Computed values

the surface step TiCl$_2$* + H* → TiCl* + HCl* on the N/Ti-terminated (100) face of TiN was studied in rev-vdW-DF2 (remark: the saddle is only one stage's, and another may be higher; freeing the products takes more than this barrier; DFT didn't follow the whole path; a reactant or product has no intact minimum), where its Ti-Cl distance in the transition state (breaking bond) equals 3.53 Å, its Cl-H distance in the transition state (forming bond) equals 1.30 Å, its magnitude of the transition state's imaginary frequency (rigid slab) equals 47 cm-1, its net Bader charge on the adsorbate in the transition state equals 0.13 e and its zero-point correction to the forward barrier equals 0.01 eV.